First-principles data

crystal; symmetry; observed; theory; theoretical band gap [eV]
InAl5P6; #21; -; DD-RSH-CAM; 2.54
B2 YAg; -; band gap 0 eV (B2 (CsCl type), a metal, no gap); PBEsol; 0.00